DFT results

With transition-state theory on HSE06-D3(BJ)//r2SCAN+rVV10 with a ωB97M-V cluster correction, we obtain for the etch step (*N)2(*NH)SiF + FNO(g) → (*N)2SiF2 + *NH(NO) (FNO breaking the Si-N back bond (to *NH)) on β-Si3N4(0001) with 6.0 NH2 and 6.0 NH per nm² (1.50 nm² cell) (remark: r2SCAN+rVV10 missed its lab check on barriers; a lower path may exist) a log10 of the rate of crossing the barrier in s⁻¹ (from the gas at 1 Torr, per free site, 25 °C) of -21.7, a log10 of the rate of crossing the barrier in s⁻¹ (from the gas at 1 Torr, per free site, 250 °C) of -12.4, a log10 of the rate of crossing the barrier in s⁻¹ (from the gas at 1 Torr, per free site, 600 °C) of -7.3 and a log10 of the rate constant of crossing the barrier in s⁻¹ (from the adsorbed state, 25 °C) of -12.0.